First-principles data

Zn2OSe (space group P41212) / r²SCAN+rVV10 / calculated direct band gap: 1.26 eV